Calculated properties

[r2SCAN+U] FeCr₂Ti₃(PO₄)₆ (No. 1): elastic constant C24 = -8.3 GPa, elastic constant C25 = 2.7 GPa, elastic constant C26 = 15.0 GPa, elastic constant C34 = -6.5 GPa, elastic constant C35 = 17.7 GPa, elastic constant C36 = 1.7 GPa
[r²SCAN] CaZnP (No. 12): elastic constant C11 = 148 GPa, elastic constant C12 = 24.5 GPa, elastic constant C13 = 40.5 GPa, elastic constant C22 = 112 GPa, elastic constant C23 = 47.4 GPa, elastic constant C33 = 83.9 GPa
[r²SCAN] MnNi6Rh2 (C2/m): elastic constant C11 = 288 GPa, elastic constant C12 = 172 GPa, elastic constant C13 = 153 GPa, elastic constant C22 = 254 GPa, elastic constant C23 = 152 GPa, elastic constant C33 = 263 GPa
[r²SCAN] BaPtSn (No. 12): elastic constant C44 = 20.2 GPa, elastic constant C55 = 14.2 GPa, elastic constant C66 = 29.3 GPa, elastic constant C15 = 14.5 GPa, elastic constant C25 = 12.1 GPa, elastic constant C35 = -1.4 GPa
[r²SCAN] In₇Sb (No. 225) (remark: elastically unstable): elastic constant C11 = 39.7 GPa, elastic constant C12 = 43.8 GPa, elastic constant C44 = 8.2 GPa
[r²SCAN] Y₃ScP₄ (No. 65): elastic constant C44 = 52.7 GPa, elastic constant C55 = 88.2 GPa, elastic constant C66 = 52.7 GPa
[r²SCAN] Y2MnCo2 (Immm): elastic constant C44 = 19.5 GPa, elastic constant C55 = 38.0 GPa, elastic constant C66 = 40.1 GPa
[r²SCAN] Cr3FeRh4 (I4/mmm): elastic constant C11 = 282 GPa, elastic constant C12 = 124 GPa, elastic constant C13 = 159 GPa, elastic constant C33 = 282 GPa, elastic constant C44 = 153 GPa, elastic constant C66 = 151 GPa
[r²SCAN] Tb2Rh3Si5 (C2/c): elastic constant C46 = -7.7 GPa
[r²SCAN] Ca₄HoO(BO₃)₃ (No. 8): elastic constant C11 = 184 GPa, elastic constant C12 = 71.8 GPa, elastic constant C13 = 85.7 GPa, elastic constant C22 = 187 GPa, elastic constant C23 = 72.3 GPa, elastic constant C33 = 170 GPa
[r2SCAN+rVV10] Ba₂AlSbSe₅ (No. 36): elastic constant C11 = 84.0 GPa, elastic constant C12 = 24.2 GPa, elastic constant C13 = 32.6 GPa, elastic constant C22 = 59.7 GPa, elastic constant C23 = 30.4 GPa, elastic constant C33 = 53.5 GPa
[r²SCAN] NiCu (P-3m1): elastic constant C11 = 292 GPa, elastic constant C12 = 163 GPa, elastic constant C13 = 110 GPa, elastic constant C33 = 328 GPa, elastic constant C44 = 55.7 GPa, elastic constant C14 = -4.4 GPa
[r²SCAN] LaPtAu₂ (No. 15) (remark: elastically unstable): elastic constant C11 = 144 GPa, elastic constant C12 = 81.5 GPa, elastic constant C13 = 106 GPa, elastic constant C22 = 157 GPa, elastic constant C23 = 87.9 GPa, elastic constant C33 = 159 GPa
[r2SCAN+rVV10] MnFeS₂ (No. 115): elastic constant C11 = 72.6 GPa, elastic constant C12 = 26.2 GPa, elastic constant C13 = 21.3 GPa, elastic constant C33 = 23.9 GPa, elastic constant C44 = 17.8 GPa, elastic constant C66 = 48.4 GPa
[r2SCAN+U] BaFe2Nb4O14 (P-1): elastic constant C44 = 21.9 GPa, elastic constant C55 = 24.7 GPa, elastic constant C66 = 26.5 GPa, elastic constant C14 = -2.5 GPa, elastic constant C15 = 10.3 GPa, elastic constant C16 = -7.2 GPa
[r²SCAN] ScIrAl (No. 62): elastic constant C11 = 164 GPa, elastic constant C12 = 80.7 GPa, elastic constant C13 = 139 GPa, elastic constant C22 = 232 GPa, elastic constant C23 = 121 GPa, elastic constant C33 = 214 GPa